We ran DFT (r2SCAN) on a (0001)-oriented surface of InNb₂C MAX phase (remark: on the Nb side of (0001), nearest to Nb) and found that its energy barrier for H₂O dissociation from the molecularly adsorbed state (r²SCAN) is 0.30 eV and its H₂O dissociation TS energy (r2SCAN) is -0.45 eV.
We ran DFT (r2SCAN) on a (1 1 2)-oriented surface of AlPt₆Ni in P4/mmm (remark: on (112), O next to Al, H to Pt) and found that its energy barrier for H₂O dissociation from the molecularly adsorbed state (r²SCAN) is 0.40 eV and its H₂O dissociation TS energy (r2SCAN) is -0.29 eV.
When a (1 0 0)-oriented surface of Re₂BiO₆ in C2/c is calculated with DFT (r2SCAN) (remark: on (100), O next to Bi, H to O), the energy barrier for H₂O dissociation from the molecularly adsorbed state (r²SCAN) is 0.25 eV and the H₂O dissociation TS energy (r2SCAN) is -0.53 eV.
When a (10-10)-oriented surface of Mo₁₅S₁₉ in P6₃/m is calculated with DFT (r2SCAN) (remark: on (10−10), O next to Mo, H to S), the energy barrier for H₂O dissociation from the molecularly adsorbed state (r²SCAN) is 1.13 eV, the dissociative adsorption barrier of gas-phase H₂O (r2SCAN) is 0.16 eV, the r²SCAN co-adsorption energy of adjacent H₂O fragments is 0.13 eV and the H₂O dissociation TS energy (r2SCAN) is 0.16 eV.
When a (1 0 1)-oriented surface of Hf₂TlS₄ in P2₁/m is calculated with DFT (r2SCAN) (remark: on the S side of (101), nearest to Hf and S), the energy barrier for H₂O dissociation from the molecularly adsorbed state (r²SCAN) is 0.67 eV, the H₂O dissociation TS energy (r2SCAN) is -0.16 eV and the r²SCAN co-adsorption energy of adjacent H₂O fragments is -0.58 eV.
We ran DFT (r2SCAN) on a (0 1 0)-oriented surface of In₂Pd₃P in Cmcm (remark: on (010), O next to In, H to P) and found that its energy barrier for H₂O dissociation from the molecularly adsorbed state (r²SCAN) is 0.72 eV, its dissociative adsorption barrier of gas-phase H₂O (r2SCAN) is 0.18 eV, its r²SCAN co-adsorption energy of adjacent H₂O fragments is -0.46 eV and its H₂O dissociation TS energy (r2SCAN) is 0.18 eV.
We ran DFT (r2SCAN) on the (111) surface of CaNi7Pt56 in Fm-3m (remark: on the CaNi3Pt12 side of (111), O next to Ca, H to Pt) and found that its energy barrier for H₂O dissociation from the molecularly adsorbed state (r²SCAN) is 0.72 eV and its H₂O dissociation TS energy (r2SCAN) is -0.17 eV.
We ran DFT (r2SCAN) on a (1 1 -3)-oriented surface of AlZn₃CuPt₁₀Ni₅ in Pm (remark: on the first side of (11−3), O next to Al, H to Pt) and found that its energy barrier for H₂O dissociation from the molecularly adsorbed state (r²SCAN) is 0.50 eV and its H₂O dissociation TS energy (r2SCAN) is -0.14 eV.